{"compound": "KMg7", "space_group": "P-6m2", "method": "PET-OMat-S (machine-learned potential)", "volume per atom [Å3/atom]": 26}